Calculated properties

Within r2SCAN+rVV10, a tetragonal YSi2(001)/tetragonal ZrSiS(001) stack is found to have a work of separation of 0.47 J/m², a shortest distance across of 2.63 Å and a contact potential of -0.40 eV. the antiperovskite Sr3BiN(110)/monoclinic LuNbO4(010) interface was studied in r2SCAN+rVV10 with HSE06 band edges, where its valence offset (film less substrate) equals 4.73 eV and its conduction offset (film less substrate) equals 0.25 eV. TiPdGe on ZnO(10-10) was studied in r2SCAN, where its interface energy equals 0.07 J/m². Within r2SCAN+rVV10, Fm-3m SrF2(110) on Im-3m Nb(110) (remark: an idealized interface; this method failed its lab check) is found to have an inverse interface capacitance with relaxed ions of -1.9 m²/F and an added equivalent oxide thickness with relaxed ions of -0.6 Å. Within r2SCAN+rVV10, a cubic TiW(110) [bcc (110)]/β-Ba2TiO4(10-1) stack is found to have a shortest distance across of 2.01 Å and an interface dipole of 3.10 eV. Within r2SCAN+rVV10, the La(111)/rock salt-type TaN(001) interface is found to have a spacing of 2.28 Å. Within r2SCAN+rVV10 with HSE06 band edges, an orthorhombic YSi(111)/tetragonal HgCdTe2(100) [zincblende (110)] stack (remark: this method failed a lab check: a barrier's change between two metals on one substrate) is found to have an electron barrier of -0.46 eV and a hole barrier of 0.89 eV. Within r2SCAN+rVV10 with HSE06 band edges, the monoclinic Ta2O5(100)/orthorhombic YFeO3(110) interface is found to have a valence offset (film less substrate) of -0.34 eV and a conduction offset (film less substrate) of 0.72 eV. Within r2SCAN+rVV10 with HSE06 band edges, Pna21 MgGeN2(010) on Pmc21 InGaN2(010) [wurtzite (10-10)] is found to have a valence offset (film less substrate) of 0.05 eV and a conduction offset (film less substrate) of 2.62 eV. 1L SnSe2 in contact with Td-MoTe2 was studied in r2SCAN+rVV10, where its unrelaxed work of separation equals 0.247 J/m², its spacing equals 3.448 Å, its work function of the contact equals 4.673 eV and its change of vacuum level on adding the sheet equals 0.573 eV. Within r2SCAN+rVV10 with HSE06 band edges, Pm-3m TmAu(111) on R-3m Ba3As2O8(0001) (remark: this method failed a lab check: a barrier's change between two metals on one substrate; 4f levels left out) is found to have an electron barrier of 0.54 eV and a hole barrier of 5.73 eV. the Au(111)/MgWO4(010) interface was studied in r2SCAN+rVV10 with HSE06 band edges, where its electron barrier equals 1.91 eV.